Simulation summary

Task: estimate the r2SCAN result for the (010) surface plane of TiSiO$_4$ (titanium orthosilicate) in Cmmm (film 15.7 angstroms in thickness).
Answer: electron affinity 6.55 eV